* HF + SiH(OSiH$_3$)$_3$ → SiHF(OSiH$_3$)$_2$ + SiH$_3$(OH) (in water), undissociated molecules at 1 mol/L in pure water, no explicit solvent: ωB97M-V/C-PCM//B3LYP-D4 (remark: checked against only a few measurements) ΔG of reaction (25 °C) -24.7 kJ/mol